single W atom adsorbed on a pseudomorphic Ru bilayer on Ir(111) / r2SCAN+rVV10 (remark: the program warned about an electronic state; the added element's arrangement is assumed) / minimum adatom–Ru distance in the ground-state adsorption geometry 2.34 Å / perpendicular height over the clean surface's highest atom, in the most favorable site 1.67 Å / Bader charge at the preferred adsorption site 0.48 e / abs(μ_spin) on the adatom (Hirshfeld, lowest site) 0.00 μB / ΔE(hcp − fcc) -0.523 eV
Co monomer on Ru(0001) with a quarter of the first-layer atoms replaced by Ge / DFT (PBEsol) (remark: the added element's arrangement is assumed) / closest Ru separation at the diffusion saddle point (lowest-barrier hop) 2.26 Å / vertical distance above the clean surface's outermost atom at the saddle of the minimum-barrier hop 1.52 Å / Bader charge in the transition state (TS) of the easiest hop 0.10 e / magnitude of the adatom's Hirshfeld magnetic moment (spin only) at the easiest hop's transition state 1.70 μB
single O adatom on clean RuO₂(110) / rev-vdW-DF2 / closest Ru separation at the diffusion saddle point (lowest-barrier hop) 1.86 Å / vertical distance above the clean surface's outermost atom at the saddle of the minimum-barrier hop 0.29 Å / Bader charge in the transition state (TS) of the easiest hop -0.69 e / magnitude of the adatom's Hirshfeld magnetic moment (spin only) at the easiest hop's transition state 0.02 μB
Mo monomer on Al(111) with a quarter of the first-layer atoms replaced by Ru / r2SCAN+rVV10 (remark: the adatom is metastable, as it's lower once it enters or rearranges the surface; the adatom is partly embedded, or the surface buckles under it; functionals disagree on its spin; the added element's arrangement is assumed) / minimum adatom–Ru distance in the ground-state adsorption geometry 2.37 Å / perpendicular height over the clean surface's highest atom, in the most favorable site 0.98 Å / abs(μ_spin) on the adatom (Hirshfeld, lowest site) 1.44 μB